First-principles data

single Al adatom at a B-type step on Al(111) with 50% Co in the edge row, at every other site | PBEsol (remark: the same calculation in r2SCAN+rVV10 missed its lab check on barriers; the adatom is metastable, as it's lower once it enters or rearranges the surface; the clean slab's structure differs between functionals; the added element's arrangement is assumed) | E_hop for descent over the step (from the upper edge): 0.029 eV | descent saddle-point energy for the exchange mechanism, relative to the upper-edge adsorption site: 0.049 eV